Computed values

Calculations on a free-standing (110) film of 11 cation layers cut from zinc blende (F-43m) ZnO (indices defined for lattice constants 4.5, 4.5, 4.5 Å, nothing adsorbed) with one-shot HSE06 on r2SCAN+rVV10 orbitals and geometries (remark: this method missed its lab check; the k-mesh can miss a band edge) yield an ionisation energy (from the bulk band edge, mean of both faces) of 7.25 eV. Calculations on a Zn atom (bonded to 5 O at 1.97 to 2.39 Å) in amorphous indium gallium zinc oxide with an atomic ratio of In:Ga:Zn = 1:1:4 (quenched structure 4, no defects) with HSE06 on r2SCAN geometries (remark: such values missed their lab check; a learned potential made the glass) yield a quadrupole coupling C_Q of ⁶⁷Zn of 28.1 MHz. With r²SCAN, we obtain for a Zn atom (bonded to 4 O; 2.67 Å from the defect) at an O vacancy holding one H (charge +1; as H on metal; the missing O was bonded to 1 In, 1 Ga and 1 Zn; nearest metals Ga at 2.0 Å, In at 2.1 Å, Zn at 2.7 Å, In at 3.1 Å and Ga at 3.4 Å) in InGaZnO4 (amorphous, quench rate = 270 K/ps) (remark: such values missed their lab check; a learned potential made the glass; the sign means little, as η is near 1) a quadrupole coupling C_Q of ⁶⁷Zn of -26.8 MHz and a field-gradient asymmetry η of 0.96. With transition-state theory on HSE06-D3(BJ)//r2SCAN+rVV10, we obtain for the reaction Ge2H6(g) → GeH3* + GeH3* (dissociative adsorption) at neighbouring atoms of two dimers in one row (bare Si and bare Si) on otherwise H-terminated Si(001)-(2×1) (2.36 nm² surface cell) (remark: r2SCAN+rVV10 missed its lab check on barriers; a lower path may exist) a log10 of the rate constant of crossing the barrier in s⁻¹ (from the adsorbed state, 800 °C) of 9.3 and a log10 of the rate constant of crossing the barrier in s⁻¹ (from the adsorbed state, 1000 °C) of 9.7. Calculations on the 8-formula-unit SrTiO3 perovskite supercell with 4 Ca substituted for Sr (disorder represented by one quasirandom cell (P1), (111) film with both in-plane strains at 0%) with PBEsol (remark: not checked against measurements) yield a lowest zone-center optical phonon (40-atom cell, no LO-TO splitting) of 38 cm-1 and a highest zone-center optical phonon (40-atom cell, no LO-TO splitting) of 813 cm-1. Calculations on an Os-for-Ga substitution in beta-gallia [C2/m, #12] (most stable configuration of each charge state) with HSE06 (remark: the supercell may bias an open shell's anisotropy; not checked against measurements) yield a lowest principal value of the elastic dipole (positive if it expands the crystal) (charge +2, Fermi level at the valence band top) of 2.3 eV, a middle principal value of the elastic dipole (positive if it expands the crystal) (charge +2, Fermi level at the valence band top) of 5.6 eV and a highest principal value of the elastic dipole (positive if it expands the crystal) (charge +2, Fermi level at the valence band top) of 6.0 eV. With RPBE//rev-vdW-DF2, we obtain for the reaction H2O* + O* → 2 OH* on Ru(0001) precovered with 9.8 CO per nm² (1.02 nm² cell) an activation barrier from the separately adsorbed reactants of 0.67 eV, a reverse activation barrier from the separately adsorbed products of 0.43 eV and an energy of the transition state less that on the clean surface, both relative to the gas of 0.61 eV. Calculations on a Zn-for-Sn substitution in tetragonal rutile stannic oxide (most stable configuration of each charge state) with DD-r2SCAN (remark: the supercell may bias an open shell's anisotropy; not checked against measurements) yield a slope of the formation energy with tensile biaxial strain in the (001) plane (charge -1, Fermi level at the valence band top) of -73 meV/% and a slope of the formation energy with tensile strain under uniaxial stress along [100] (charge -1, Fermi level at the valence band top) of -14 meV/%.